DFT results

- SiGe7 in R3: PET-OMAD-S (machine-learned potential) energy of mixing from Si and Ge in the Ia-3 structure 6.744 meV/atom
- SiGe in Iba2, orthorhombic: PET-OMAD-S (machine-learned potential) energy of mixing from Si and Ge in the Ia-3 structure 15.37 meV/atom